Computed values

A Ga atom (bonded to 4 O; 3.37 Å from the defect) at an O vacancy (charge +2; the missing O was bonded to 1 Ga and 2 Zn; nearest metals Zn at 2.4 Å, Zn at 2.5 Å, Ga at 2.7 Å, In at 2.9 Å and Ga at 3.4 Å) in In-Ga-Zn oxide (amorphous, 5:1:3 metal atomic ratio) was studied in r2SCAN (remark: such values missed their lab check; a learned potential made the glass; the sign means little, as η is near 1), where its quadrupole coupling C_Q of ⁷¹Ga equals 14.4 MHz and its field-gradient asymmetry η equals 1.

Within HSE06 ΔSCF on r²SCAN geometries, a Zn atom (neighbours O at 1.97, 1.97 and 1.99 Å; H at 1.65 Å; nearest metal Zn at 2.78 Å; 1.65 Å from the defect) at an O vacancy holding one H (charge -1; as H on metal; the missing O was bonded to 1 In, 1 Ga and 2 Zn; nearest metals Zn at 1.9 Å, Zn at 1.9 Å, In at 2.5 Å, Ga at 2.9 Å and In at 3.4 Å) in In-Ga-Zn oxide (amorphous, 1:1:2 metal atomic ratio) (remark: not checked against measurements; a learned potential made the glass; it may ionize in a larger cell; metals trap two of the electrons, and in HSE06 such forms are almost never as stable as charge +1; includes a lasting rearrangement of the glass; without the cell's charged background, about 0.2 eV higher per unit of positive charge) is found to have a core-level Zn 2p binding-energy shift (relative to its element's mean in the defect-free film) of 0.49 eV.